First-principles data

We ran a collision-limit estimate on PBE0-D3(BJ) on the gas-phase reaction Hf(iPr)Cl3 → HfCl3 + iPr (remark: not checked against measurements) and found that its log10 of an upper bound on the high-pressure rate constant in s⁻¹ (200 °C) is -11.3, its log10 of an upper bound on the high-pressure rate constant in s⁻¹ (300 °C) is -6.0 and its log10 of an upper bound on the high-pressure rate constant in s⁻¹ (400 °C) is -2.3.
When the gas-phase reaction Co(CO)2(NO)(py) → Co(CO)2(NO) + pyridine (py: pyridine) is calculated with a collision-limit estimate on r²SCAN-D4//PBE0-D3(BJ) (remark: not checked against measurements; the program warned about an electronic state), the log10 of an upper bound on the high-pressure rate constant in s⁻¹ (200 °C) is 4.6, the log10 of an upper bound on the high-pressure rate constant in s⁻¹ (300 °C) is 7.1 and the log10 of an upper bound on the high-pressure rate constant in s⁻¹ (400 °C) is 8.9.
We ran a collision-limit estimate on r²SCAN-D4//PBE0-D3(BJ) on the gas-phase reaction SnMe3Ph → SnMe3 + Ph (remark: not checked against measurements) and found that its log10 of an upper bound on the high-pressure rate constant in s⁻¹ (200 °C) is -14.4, its log10 of an upper bound on the high-pressure rate constant in s⁻¹ (300 °C) is -8.6 and its log10 of an upper bound on the high-pressure rate constant in s⁻¹ (400 °C) is -4.5.
We ran a collision-limit estimate on ωB97M-V//PBE0-D3(BJ) on the gas-phase reaction MgEt2 → MgEt + Et (remark: not checked against measurements) and found that its log10 of an upper bound on the high-pressure rate constant in s⁻¹ (200 °C) is -7.0, its log10 of an upper bound on the high-pressure rate constant in s⁻¹ (300 °C) is -2.5 and its log10 of an upper bound on the high-pressure rate constant in s⁻¹ (400 °C) is 0.7.
We ran a collision-limit estimate on PBE0-D3(BJ) on the gas-phase reaction Hf(nPr)Cl3 → HfCl3 + nPr (remark: not checked against measurements) and found that its log10 of an upper bound on the high-pressure rate constant in s⁻¹ (200 °C) is -13.4, its log10 of an upper bound on the high-pressure rate constant in s⁻¹ (300 °C) is -7.7 and its log10 of an upper bound on the high-pressure rate constant in s⁻¹ (400 °C) is -3.7.
We ran a collision-limit estimate on r²SCAN-D4//PBE0-D3(BJ) on the gas-phase reaction MgMe2 → MgMe + Me (remark: not checked against measurements) and found that its log10 of an upper bound on the high-pressure rate constant in s⁻¹ (200 °C) is -9.4, its log10 of an upper bound on the high-pressure rate constant in s⁻¹ (300 °C) is -4.7 and its log10 of an upper bound on the high-pressure rate constant in s⁻¹ (400 °C) is -1.5.
When the gas-phase reaction Cu(guan)2 → Cu(guan) + guan (guan: N,N'-diisopropyl-2-dimethylamidoguanidinato) is calculated with a collision-limit estimate on ωB97M-V//PBE0-D3(BJ) (remark: not checked against measurements), the log10 of an upper bound on the high-pressure rate constant in s⁻¹ (200 °C) is -10.0, the log10 of an upper bound on the high-pressure rate constant in s⁻¹ (300 °C) is -4.6 and the log10 of an upper bound on the high-pressure rate constant in s⁻¹ (400 °C) is -0.7.
When the gas-phase reaction NiMe2(cod) → NiMe(cod) + Me (cod: 1,5-cyclooctadiene) is calculated with a collision-limit estimate on r²SCAN-D4//PBE0-D3(BJ) (remark: not checked against measurements), the log10 of an upper bound on the high-pressure rate constant in s⁻¹ (200 °C) is -2.3, the log10 of an upper bound on the high-pressure rate constant in s⁻¹ (300 °C) is 1.4 and the log10 of an upper bound on the high-pressure rate constant in s⁻¹ (400 °C) is 4.1.
We ran a collision-limit estimate on ωB97M(2)//PBE0-D3(BJ) on the gas-phase reaction Sn(SiMe3)4 → Sn(SiMe3)3 + SiMe3 (remark: not checked against measurements) and found that its log10 of an upper bound on the high-pressure rate constant in s⁻¹ (200 °C) is -10.9, its log10 of an upper bound on the high-pressure rate constant in s⁻¹ (300 °C) is -5.3 and its log10 of an upper bound on the high-pressure rate constant in s⁻¹ (400 °C) is -1.4.
When the gas-phase reaction TaCl4(OMe) → TaCl3(OMe) + Cl is calculated with a collision-limit estimate on ωB97M(2)//PBE0-D3(BJ) (remark: not checked against measurements), the log10 of an upper bound on the high-pressure rate constant in s⁻¹ (200 °C) is -24.7, the log10 of an upper bound on the high-pressure rate constant in s⁻¹ (300 °C) is -17.4 and the log10 of an upper bound on the high-pressure rate constant in s⁻¹ (400 °C) is -12.2.
When the gas-phase reaction AlH2(OtBu) → AlH2 + OtBu is calculated with a collision-limit estimate on r²SCAN-D4//PBE0-D3(BJ) (remark: not checked against measurements), the log10 of an upper bound on the high-pressure rate constant in s⁻¹ (200 °C) is -32.4, the log10 of an upper bound on the high-pressure rate constant in s⁻¹ (300 °C) is -23.5 and the log10 of an upper bound on the high-pressure rate constant in s⁻¹ (400 °C) is -17.3.
We ran a collision-limit estimate on ωB97M-V//PBE0-D3(BJ) on the gas-phase reaction Sc(mmp)3 → Sc(mmp)2 + mmp (mmp: 1-methoxy-2-methyl-2-propoxo) (remark: not checked against measurements) and found that its log10 of an upper bound on the high-pressure rate constant in s⁻¹ (200 °C) is -39.4, its log10 of an upper bound on the high-pressure rate constant in s⁻¹ (300 °C) is -28.8 and its log10 of an upper bound on the high-pressure rate constant in s⁻¹ (400 °C) is -21.3.
We ran a collision-limit estimate on r²SCAN-D4//PBE0-D3(BJ) on the gas-phase reaction Sr(thd)2 → Sr(thd) + thd (thd: 2,2,6,6-tetramethyl-3,5-heptanedionato) (remark: not checked against measurements) and found that its log10 of an upper bound on the high-pressure rate constant in s⁻¹ (200 °C) is -32.0, its log10 of an upper bound on the high-pressure rate constant in s⁻¹ (300 °C) is -22.6 and its log10 of an upper bound on the high-pressure rate constant in s⁻¹ (400 °C) is -16.0.
When the gas-phase reaction W(NtBu)2H2 → W(NtBu)2H + H is calculated with a collision-limit estimate on r²SCAN-D4//PBE0-D3(BJ) (remark: not checked against measurements), the log10 of an upper bound on the high-pressure rate constant in s⁻¹ (200 °C) is -19.8, the log10 of an upper bound on the high-pressure rate constant in s⁻¹ (300 °C) is -13.4 and the log10 of an upper bound on the high-pressure rate constant in s⁻¹ (400 °C) is -8.8.
We ran a collision-limit estimate on r²SCAN-D4//PBE0-D3(BJ) on the gas-phase reaction MoCl5I → MoCl5 + I (remark: not checked against measurements) and found that its log10 of an upper bound on the high-pressure rate constant in s⁻¹ (200 °C) is 12.9.
We ran a collision-limit estimate on CCSD(T)//PBE0-D3(BJ) on the gas-phase reaction TeCl(NCO) → TeCl + NCO (remark: not checked against measurements; spin-orbit coupling is treated only roughly) and found that its log10 of an upper bound on the high-pressure rate constant in s⁻¹ (200 °C) is -9.7, its log10 of an upper bound on the high-pressure rate constant in s⁻¹ (300 °C) is -5.0 and its log10 of an upper bound on the high-pressure rate constant in s⁻¹ (400 °C) is -1.8.
We ran a collision-limit estimate on r²SCAN-D4//PBE0-D3(BJ) on the gas-phase reaction Ni(CO)3(NCMe) → Ni(CO)2(NCMe) + CO (NCMe: acetonitrile) (remark: not checked against measurements) and found that its log10 of an upper bound on the high-pressure rate constant in s⁻¹ (200 °C) is 4.5, its log10 of an upper bound on the high-pressure rate constant in s⁻¹ (300 °C) is 6.9 and its log10 of an upper bound on the high-pressure rate constant in s⁻¹ (400 °C) is 8.6.
We ran a collision-limit estimate on PBE0-D3(BJ) on the gas-phase reaction XeF2 → XeF + F (remark: not checked against measurements) and found that its log10 of an upper bound on the high-pressure rate constant in s⁻¹ (200 °C) is -7.5, its log10 of an upper bound on the high-pressure rate constant in s⁻¹ (300 °C) is -3.1 and its log10 of an upper bound on the high-pressure rate constant in s⁻¹ (400 °C) is 0.0.
We ran a collision-limit estimate on r²SCAN-D4//PBE0-D3(BJ) on the gas-phase reaction GaH2(NH2) → GaH2 + NH2 (remark: not checked against measurements) and found that its log10 of an upper bound on the high-pressure rate constant in s⁻¹ (200 °C) is -23.3, its log10 of an upper bound on the high-pressure rate constant in s⁻¹ (300 °C) is -16.1 and its log10 of an upper bound on the high-pressure rate constant in s⁻¹ (400 °C) is -11.1.
We ran a collision-limit estimate on ωB97M(2)//PBE0-D3(BJ) on the gas-phase reaction Sc(OSiMe3)3 → Sc(OSiMe3)2 + OSiMe3 (remark: not checked against measurements) and found that its log10 of an upper bound on the high-pressure rate constant in s⁻¹ (200 °C) is -42.7, its log10 of an upper bound on the high-pressure rate constant in s⁻¹ (300 °C) is -32.0 and its log10 of an upper bound on the high-pressure rate constant in s⁻¹ (400 °C) is -24.5.
When the gas-phase reaction MoO2I2 → MoOI2 + O is calculated with a collision-limit estimate on ωB97M(2)//PBE0-D3(BJ) (remark: not checked against measurements), the log10 of an upper bound on the high-pressure rate constant in s⁻¹ (200 °C) is -48.6, the log10 of an upper bound on the high-pressure rate constant in s⁻¹ (300 °C) is -37.0 and the log10 of an upper bound on the high-pressure rate constant in s⁻¹ (400 °C) is -28.9.
We ran a collision-limit estimate on r²SCAN-D4//PBE0-D3(BJ) on the gas-phase reaction TiCpCl3 → TiCpCl2 + Cl (remark: not checked against measurements) and found that its log10 of an upper bound on the high-pressure rate constant in s⁻¹ (200 °C) is -23.1, its log10 of an upper bound on the high-pressure rate constant in s⁻¹ (300 °C) is -16.0 and its log10 of an upper bound on the high-pressure rate constant in s⁻¹ (400 °C) is -10.9.
We ran a collision-limit estimate on r²SCAN-D4//PBE0-D3(BJ) on the gas-phase reaction AlH3(NMe3) → AlH3 + NMe3 (remark: not checked against measurements) and found that its log10 of an upper bound on the high-pressure rate constant in s⁻¹ (200 °C) is 2.5, its log10 of an upper bound on the high-pressure rate constant in s⁻¹ (300 °C) is 5.1 and its log10 of an upper bound on the high-pressure rate constant in s⁻¹ (400 °C) is 6.9.
We ran a collision-limit estimate on PBE0-D3(BJ) on the gas-phase reaction NbCl5(NMe3) → NbCl5 + NMe3 (remark: not checked against measurements) and found that its log10 of an upper bound on the high-pressure rate constant in s⁻¹ (200 °C) is 10.0, its log10 of an upper bound on the high-pressure rate constant in s⁻¹ (300 °C) is 11.5 and its log10 of an upper bound on the high-pressure rate constant in s⁻¹ (400 °C) is 12.6.
When the gas-phase reaction Si(NH2)(OMe)3 → Si(NH2)(OMe)2 + OMe is calculated with a collision-limit estimate on PBE0-D3(BJ) (remark: not checked against measurements), the log10 of an upper bound on the high-pressure rate constant in s⁻¹ (200 °C) is -33.9, the log10 of an upper bound on the high-pressure rate constant in s⁻¹ (300 °C) is -24.6 and the log10 of an upper bound on the high-pressure rate constant in s⁻¹ (400 °C) is -18.1.
When the gas-phase reaction BCl2(Me-amd) → BCl(Me-amd) + Cl (Me-amd: N,N'-dimethylacetamidinato) is calculated with a collision-limit estimate on PBE0-D3(BJ) (remark: not checked against measurements), the log10 of an upper bound on the high-pressure rate constant in s⁻¹ (200 °C) is -29.8, the log10 of an upper bound on the high-pressure rate constant in s⁻¹ (300 °C) is -21.5 and the log10 of an upper bound on the high-pressure rate constant in s⁻¹ (400 °C) is -15.7.
When the gas-phase reaction [Pb(OMe)2]2 → 2 Pb(OMe)2 is calculated with a collision-limit estimate on CCSD(T)//PBE0-D3(BJ) (remark: not checked against measurements), the log10 of an upper bound on the high-pressure rate constant in s⁻¹ (200 °C) is 0.0, the log10 of an upper bound on the high-pressure rate constant in s⁻¹ (300 °C) is 3.4 and the log10 of an upper bound on the high-pressure rate constant in s⁻¹ (400 °C) is 5.8.
We ran a collision-limit estimate on CCSD(T)//PBE0-D3(BJ) on the gas-phase reaction WCl5(py) → WCl5 + pyridine (py: pyridine) (remark: not checked against measurements; spin-orbit coupling is treated only roughly) and found that its log10 of an upper bound on the high-pressure rate constant in s⁻¹ (200 °C) is 4.7, its log10 of an upper bound on the high-pressure rate constant in s⁻¹ (300 °C) is 7.1 and its log10 of an upper bound on the high-pressure rate constant in s⁻¹ (400 °C) is 8.8.
We ran a collision-limit estimate on CCSD(T)//PBE0-D3(BJ) on the gas-phase reaction W(PF3)3 → W(PF3)2 + PF3 (remark: not checked against measurements) and found that its log10 of an upper bound on the high-pressure rate constant in s⁻¹ (200 °C) is -10.2, its log10 of an upper bound on the high-pressure rate constant in s⁻¹ (300 °C) is -4.7 and its log10 of an upper bound on the high-pressure rate constant in s⁻¹ (400 °C) is -0.8.
We ran a collision-limit estimate on ωB97M-V//PBE0-D3(BJ) on the gas-phase reaction Ir(C5Me5)(cod) → Ir(cod) + C5Me5 (cod: 1,5-cyclooctadiene) (remark: not checked against measurements) and found that its log10 of an upper bound on the high-pressure rate constant in s⁻¹ (200 °C) is -31.7, its log10 of an upper bound on the high-pressure rate constant in s⁻¹ (300 °C) is -22.4 and its log10 of an upper bound on the high-pressure rate constant in s⁻¹ (400 °C) is -15.8.
We ran a collision-limit estimate on PBE0-D3(BJ) on the gas-phase reaction Ta(nPr)Cl4 → TaCl4 + nPr (remark: not checked against measurements) and found that its log10 of an upper bound on the high-pressure rate constant in s⁻¹ (200 °C) is -3.1, its log10 of an upper bound on the high-pressure rate constant in s⁻¹ (300 °C) is 1.0 and its log10 of an upper bound on the high-pressure rate constant in s⁻¹ (400 °C) is 3.8.
When the gas-phase reaction Zr(CH2tBu)Cl3 → ZrCl3 + CH2tBu is calculated with a collision-limit estimate on r²SCAN-D4//PBE0-D3(BJ) (remark: not checked against measurements), the log10 of an upper bound on the high-pressure rate constant in s⁻¹ (200 °C) is -9.6, the log10 of an upper bound on the high-pressure rate constant in s⁻¹ (300 °C) is -4.5 and the log10 of an upper bound on the high-pressure rate constant in s⁻¹ (400 °C) is -0.9.